Computed values

DFT-r2SCAN predicts that the scandium molybdenum silicide Sc2MoSi2 in Immm has a formation energy per atom of -0.62 eV/atom.
DFT-r2SCAN predicts that NbGeSb in P4/nmm has a formation energy per atom of -0.37 eV/atom.
DFT-r2SCAN gives the tantalum tin carbide Ta3SnC2 in P6_3/mmc a formation energy per atom of -0.47 eV/atom.
DFT-r2SCAN predicts that NbFeRuAl in F-43m has a formation energy per atom of -0.46 eV/atom.
DFT-r2SCAN predicts that Sc3Pd2Pt6Sn4 intermetallic in R-3m has a formation energy per atom of -0.78 eV/atom.
r2SCAN+U gives FeAs2O4 in P42/mbc a formation energy per atom of -1.42 eV/atom.
DFT-r2SCAN gives YGe in Cmcm a formation energy per atom of -0.92 eV/atom.
DFT-r2SCAN predicts that the tantalum vanadium sulfide Ta5V16S40 in Pm has a formation energy per atom of -1.12 eV/atom.
DFT-r2SCAN gives Re2Fe intermetallic in I4/mmm (no spin) a formation energy per atom of 0.49 eV/atom.
r2SCAN+rVV10 gives VSbO5 in C2/c a formation energy per atom of -2.01 eV/atom.
r2SCAN+rVV10 gives InGeAsS in P63mc a formation energy per atom of -0.35 eV/atom.
DFT-r2SCAN predicts that Sc3ZrRh4SbTe3 in P-43m has a formation energy per atom of -1.17 eV/atom.
DFT-r2SCAN gives LiSr2Nb5O10 in P21 a formation energy per atom of -2.78 eV/atom.
DFT-r2SCAN predicts that 1T-nickel ditelluride has a formation energy per atom of -0.23 eV/atom. As measured, it has a formation enthalpy of -21 kcal/mol (298 K).
DFT-r2SCAN predicts that Na2Tl5Ag3Mg2Hg2S14 in C222 has a formation energy per atom of -0.54 eV/atom.
r2SCAN+rVV10 gives CdBe3Se4 in P21 a formation energy per atom of -0.86 eV/atom.